Calculations on trigonal Zn2SSe (P3m1) with r2SCAN yield a theoretical electronic band gap of 1.9 eV. With MEAM (force field), we obtain for rhombohedral NiFe4 (R-3m) a volume of 12 A^3/atom. With PBEsol, we obtain for chalcopyrite InAgSe2 (I-42d) a lattice parameter a of 6.064 Å, a cell length c of 11.89 Å, a crystal density of 5.784 g/cm³, an avg. NN distance r_NN of 2.608 Å and a smallest separation between any silver atom and another atom of 2.607 Å. In experiments on it, a = 6.102, c = 11.69 Å (chalcopyrite, 298 K) and the density is 5.81 g/cm³ (chalcopyrite, X-ray). With PBEsol, we obtain for tetragonal V2NdPbO5 (P4/mmm) a maximum spin magnetic moment on a single atom of 2.953 μ_B. Calculations on monoclinic Zn3CdSe2Te2 (Pm) with r2SCAN yield a theoretical E_g (direct) of 1.121 eV. Calculations on tetragonal CuLiF2 (P4/mmm) with PBE+D3(BJ) yield a theoretical electronic band gap of 0.0 eV. With optB88-vdW, we obtain for monoclinic AuSbS2 (C2/m) (at 0.5 GPa) an electronic DOS g(E_F) of 0.226 states/eV per atom and a Fermi-surface average of v_F of 7.946 10⁵ m/s. With PBEsol, we obtain for TiSi2C3 (Cmc21) a ΔH_f of -0.2 eV atom⁻¹. With PBE, we obtain for orthorhombic SnZrHf2O8 (Cmmm) a volume of 13 A^3/atom. With r2SCAN, we obtain for a 2D sheet of CrOBr a theoretical electronic band gap of 1.4 eV. Calculations on orthorhombic Ba2Ge (Pnma) (-1% uniaxial strain along [100]) with PBE yield a strain energy E_s of 0.301 meV per atom and an axial stress under uniaxial loading (tensile positive) of -0.228 GPa. With HSE06, we obtain for KLiPbN2 (P-4m2) a theoretical electronic band gap of 0.8 eV.